According to r2SCAN, Cu on Si's site in Ti5Si3 [P63/mcm] (remark: not checked against measurements) has an E$_{sol}$(Cu), μ_Cu = E$_{bulk}$(Cu), μ_Si = E$_{bulk}$(Si) of 2.21 eV.

At the r2SCAN level, an extra Li atom in amorphous Zn2SiO4 (charge +1, Fermi level at mid-gap, mean over cells' lowest sites) (remark: not checked against measurements; a learned potential made the glass) shows a formation energy with μ_Li = E(bulk Li) of -2.84 eV and a solution energy relative to a free Li atom of -4.42 eV.

According to optB86b-vdW on r²SCAN geometries, an Ag dopant on a N site in tantalum nitride (TaN) [P-6m2] (remark: not checked against measurements; may not be converged with the cell's size) has a solution energy of Ag relative to bulk Ag and N$_{2}$ of 12.33 eV.

At the r2SCAN level, Cu-site Ni (NiCu) in tetragonal copper dialuminide [I4/mcm, no. 140] (remark: not checked against measurements) shows an E$_{sol}$(Ni), μ_Ni = E$_{bulk}$(Ni), μ_Cu = E$_{bulk}$(Cu) of -0.92 eV.

At the PBE0-D3(BJ) on r²SCAN+rVV10 geometries level, one He atom in FSG dielectric (SiOF) with [F] = 7 at.% (Si$_{36}$F$_{8}$O$_{68}$) (min.-energy site, 1 cell, d(center–nearest atom) = 3.16 Å in pristine glass, min. contact d(He···O) = 3.16 Å) (remark: not checked against measurements; the glass is a bond-switching model) shows a solution energy E$_{sol}$ (gas-phase reference, negative = bound) of -0.05 eV.

According to RPBE on r²SCAN geometries, the Co interstitial (Co$_{\mathrm{i}}$) in cubic tantalum carbide [Fm$\bar{3}$m, no. 225] (remark: not checked against measurements) has a heat of solution of Co from bulk cobalt of 4.57 eV.

At the rev-vdW-DF2 on r²SCAN+rVV10 geometries level, one triplet O2 molecule in hydrogenated amorphous silicon carbide (SiC:H) with 42% H (modelled as Si40C44H60) (at one cell's lowest site, centred 2.24 Å from the nearest atom of the undisturbed glass, closest contact O to H 2.32 Å) (remark: not checked against measurements; the glass is a bond-switching model; the search can miss sites where the gas takes an electron or reacts) shows a solution energy E$_{sol}$ (gas-phase reference, negative = bound) of -0.12 eV.

At the r²SCAN+rVV10 on r²SCAN geometries level, Ni_i in amorphous Al$_{2}$O$_{3}$ (-1 charge state, Fermi level at the middle of the gap, averaged over supercells using the most stable site in each) (remark: not checked against measurements; a learned potential made the glass) shows a formation energy with μ_Ni = E(bulk Ni) of 4.18 eV and a solution energy relative to a free Ni atom of -0.66 eV.

At the optB86b-vdW on r²SCAN geometries level, the Al interstitial (Al$_{\mathrm{i}}$) in hexagonal molybdenum phosphide [P$\bar{6}$m2, no. 187] (remark: not checked against measurements) shows a heat of solution of Al from bulk aluminum of 4.59 eV.

According to r2SCAN, Si-site Cu (CuSi) in tetragonal tungsten disilicide [I4/mmm, no. 139] (rich conditions defined by equilibrium with the elemental solids or by vacancy formation energies falling to zero, other intermetallic or compound phases disregarded) (remark: not checked against measurements; may not be converged with the cell's size) has a Cu impurity formation energy in the W-rich limit, referenced to bulk Cu of 0.65 eV and a Cu impurity formation energy in the Si-rich limit, referenced to bulk Cu of 1.12 eV.

According to HSE06 on r²SCAN geometries, Si-rich a-SiN:H (13% H) containing one added Al atom (+1 charge state, Fermi level at the middle of the gap, averaged over supercells using the most stable site in each) (remark: not checked against measurements; the glass is a bond-switching model) has a solution energy relative to a free Al atom of -3.06 eV.

According to RPBE on r²SCAN geometries, Ti-site Si (SiTi) in tetragonal titanium trialuminide [I4/mmm, no. 139] (rich conditions defined by equilibrium with the elemental solids or by vacancy formation energies falling to zero, other intermetallic or compound phases disregarded) (remark: not checked against measurements) has a Si impurity formation energy in the Ti-rich limit, referenced to bulk Si of 2.76 eV and a Si impurity formation energy in the Al-rich limit, referenced to bulk Si of 1.21 eV.

At the r²SCAN+rVV10 on r²SCAN geometries level, interstitial Ni in organosilicate glass (SiCOH) with a CH3/Si ratio of 2/3 (+2 charge state, Fermi level at the middle of the gap, averaged over supercells using the most stable site in each) (remark: not checked against measurements; the glass is a bond-switching model) shows a formation energy with μ_Ni = E(bulk Ni) of 4.48 eV and a solution energy relative to a free Ni atom of -0.37 eV.

According to PBEsol on r²SCAN geometries, Mo_i in amorphous Zn$_{2}$SiO$_{4}$ (+3 charge state, Fermi level at the middle of the gap, averaged over supercells using the most stable site in each) (remark: not checked against measurements; a learned potential made the glass) has a formation energy with μ_Mo = E(bulk Mo) of 0.32 eV and a solution energy relative to a free Mo atom of -6.79 eV.

According to r²SCAN on r²SCAN+rVV10 geometries, one CO2 molecule in hydrogenated amorphous silicon carbonitride (SiCN:H) with 39% H (modelled as Si36N22C28H54) (at one cell's lowest site, centred 2.13 Å from the nearest atom of the undisturbed glass, closest contact C to H 2.25 Å) (remark: not checked against measurements; the glass is a bond-switching model; for the intact gas, which may also react with the glass) has a solution energy E$_{sol}$ (gas-phase reference, negative = bound) of -0.06 eV.

At the PBEsol on rescaled r²SCAN geometries level, the F interstitial (F$_{\mathrm{i}}$) in cubic titanium nitride [Fm$\bar{3}$m, no. 225] (most favorable position, F surrounded by 4 Ti and 4 N atoms, with respect to F in gaseous F$_{2}$) (remark: not checked against measurements) shows an energy of solution ΔE$_{sol}$ (ZPE not included) of 2.75 eV and a ΔE$_{sol}$ (with r2SCAN ZPE correction) of 2.82 eV.

According to r²SCAN+rVV10 on r²SCAN geometries, Li_i in amorphous Al$_{2}$SiO$_{5}$ (q = 0, average of the lowest-energy sites of the cells) (remark: not checked against measurements; a learned potential made the glass; charge or spin leaves the guest in some cells) has a formation energy with μ_Li = E(bulk Li) of -0.62 eV and a solution energy relative to a free Li atom of -2.24 eV.

At the PBEsol on rescaled r²SCAN geometries level, the F interstitial (F$_{\mathrm{i}}$) in cubic trinickel aluminide [Pm$\bar{3}$m, no. 221] (most favorable position, F surrounded by 1 Al and 3 Ni atoms, with respect to F in gaseous F$_{2}$) (remark: not checked against measurements; run without spin, though r2SCAN would give the crystal moments) shows an energy of solution ΔE$_{sol}$ (ZPE not included) of 1.04 eV and a ΔE$_{sol}$ (with r2SCAN ZPE correction) of 1.09 eV.

According to r²SCAN on r²SCAN+rVV10 geometries, one NH3 molecule in organosilicate glass (SiCOH) with CH3/Si = 2/3 (Si$_{27}$C$_{18}$O$_{45}$H$_{54}$ model) (min.-energy site, 1 cell, d(center–nearest atom) = 2.29 Å in pristine glass, min. contact d(N···Si) = 2.03 Å) (remark: not checked against measurements; the glass is a bond-switching model) has a solution energy E$_{sol}$ (gas-phase reference, negative = bound) of -0.29 eV.

According to r²SCAN+rVV10 on rescaled r²SCAN geometries, O trapped at a vacancy of Si in TiSi2 [Fddd] (O next to 1 Si and 2 Ti, including the vacancy's formation, O taken from O2 gas, removed Si referred to the pure element) (remark: not checked against measurements) has an energy of solution ΔE$_{sol}$ (ZPE not included) of -0.58 eV and a ΔE$_{sol}$ (with r2SCAN ZPE correction) of -0.55 eV.

According to r2SCAN, N-site Al (AlN) in cubic hafnium nitride [Fm$\bar{3}$m, no. 225] (remark: not checked against measurements) has a solution energy of Al relative to bulk Al and N$_{2}$ of 8.50 eV.

According to r²SCAN+rVV10, one H2O molecule in Si$_{2}$N$_{2}$O in the amorphous state (min.-energy site, 1 cell, d(center–nearest atom) = 2.35 Å in pristine glass, min. contact d(H···O) = 1.79 Å) (remark: not checked against measurements; a learned potential made the glass; for the intact gas, which may also react with the glass) has a solution energy E$_{sol}$ (gas-phase reference, negative = bound) of -0.45 eV and a ZPE correction to the solution energy of 0.13 eV.

At the PBE0-D3(BJ) on r²SCAN+rVV10 geometries level, one Ne atom in Si$_{30}$C$_{10}$O$_{55}$H$_{30}$ supercell representing OSG (SiCOH) with 1 terminal methyl per 3 Si (min.-energy site, 1 cell, d(center–nearest atom) = 2.84 Å in pristine glass, min. contact d(Ne···H) = 2.84 Å) (remark: not checked against measurements; the glass is a bond-switching model) shows a solution energy E$_{sol}$ (gas-phase reference, negative = bound) of -0.08 eV.

At the r²SCAN+rVV10 on r²SCAN geometries level, an extra Mo atom in fluorosilicate glass (SiOF) with 7% F (charge +2, Fermi level at mid-gap, mean over cells' lowest sites) (remark: not checked against measurements; the glass is a bond-switching model) shows a formation energy with μ_Mo = E(bulk Mo) of 5.23 eV and a solution energy relative to a free Mo atom of -0.76 eV.

According to RPBE on r²SCAN geometries, Zn_i in amorphous Ti$_{42}$C$_{17}$N$_{41}$ (geometry-optimized from the largest cavities, site average) (remark: not checked against measurements; a learned potential made the glass) has a formation energy with μ_Zn = E(bulk Zn) of 0.78 eV.

According to RPBE on r²SCAN geometries, Si-site Mn (MnSi) in hexagonal tantalum disilicide [P6$_{2}$22, no. 180] (rich conditions defined by equilibrium with the elemental solids or by vacancy formation energies falling to zero, other intermetallic or compound phases disregarded) (remark: not checked against measurements) has a Mn impurity formation energy in the Ta-rich limit, referenced to bulk Mn of 0.26 eV and a Mn impurity formation energy in the Si-rich limit, referenced to bulk Mn of 0.93 eV.

According to DD-PBE0 on r²SCAN geometries, an extra Ge atom in organosilicate glass (SiCOH) with two methyl groups to three Si (charge +1, Fermi level at mid-gap, mean over cells' lowest sites) (remark: not checked against measurements; the glass is a bond-switching model) has a solution energy relative to a free Ge atom of -0.84 eV.

According to PBEsol on r²SCAN geometries, La_i in a-SiCN:H ([H] = 39 at.%) (+1 charge state, Fermi level at the middle of the gap, averaged over supercells using the most stable site in each) (remark: not checked against measurements; the glass is a bond-switching model) has a formation energy with μ_La = E(bulk La) of -0.57 eV and a solution energy relative to a free La atom of -5.31 eV.

At the r²SCAN+rVV10 on rescaled r²SCAN geometries level, the V_N–H complex in cubic zirconium nitride [Fm$\bar{3}$m, no. 225] (H neighboring 6 Zr, incl. N vacancy formation, μ_H from H$_{2}$(g), μ_N from pure N) (remark: not checked against measurements) shows an energy of solution ΔE$_{sol}$ (ZPE not included) of 3.04 eV and a ΔE$_{sol}$ (with r2SCAN ZPE correction) of 3.06 eV.

At the r²SCAN on r²SCAN+rVV10 geometries level, one triplet O2 molecule in Al$_{2}$SiO$_{5}$ in the amorphous state (site of lowest insertion energy in one supercell, nearest atom of the unperturbed glass 2.39 Å from its center, tightest contact O–O 2.55 Å) (remark: not checked against measurements; a learned potential made the glass; the search can miss sites where the gas takes an electron or reacts) shows a solution energy E$_{sol}$ (gas-phase reference, negative = bound) of 0.77 eV.

According to r²SCAN+rVV10 on rescaled r²SCAN geometries, C trapped at a vacancy of Al in CoAl [Pm-3m] (C next to 4 Co and 1 Al, including the vacancy's formation, C taken from diamond, removed Al referred to the pure element) (remark: not checked against measurements; run without spin, though r2SCAN would give the crystal moments) has an energy of solution ΔE$_{sol}$ (ZPE not included) of 4.74 eV.

At the PBEsol on r²SCAN geometries level, Ti at a substitutional site (TiRh) in cubic rhodium [Fm$\bar{3}$m, no. 225] (remark: not checked against measurements) shows a heat of solution of Ti from bulk titanium of -2.40 eV.